| crystal | symmetry | case | functional | remark | result |
|---|---|---|---|---|---|
| orthorhombic BaLuCuSe<sub>3</sub> | Cmcm | - | WC | - | theoretical minimum direct band gap 1.218 eV |
| In2Al2AsSb3 | P3m1 | - | PET-OMAD-S (machine-learned potential) | - | V/N 30.1 Å³/atom |
| trigonal CrNiSe<sub>2</sub> | P-31m | - | DFT-r2SCAN | not the ground state; doubtful | C<sub>44</sub> -63.40 GPa; largest on-site spin moment 3.600 μB |
| Y2SiTe | P4/mmm | - | DFT-PBEsol | - | θ<sub>D</sub> from the mean sound velocity 294.6 K |
| KAg3ZrSe4 | P-43m | -0.8% uniaxial strain along [110] | HISS | - | lowest q = 0 optical phonon frequency ν<sub>opt</sub> (minus sign if imaginary) 39.31 cm^-1 |
| BaMgAl3 | I-4m2 | - | DFT-r2SCAN | - | lowest q = 0 optical phonon frequency ν<sub>opt</sub> (minus sign if imaginary) 110.5 cm^-1 |
| cubic LiTiPtIn | F-43m | - | DFT-HSE06 | - | theoretical minimum direct band gap 1.937 eV; hole effective mass (harmonic mean over directions) 0.877 m_0 |
| orthorhombic PtRhB<sub>2</sub> | F222 | - | MS-B86bl | - | V/N 13.4 Å³/atom |